Computed values

## Ti2SnPb3O9 in Cmmm
LDA results
atomic volume: 12 Å³/atom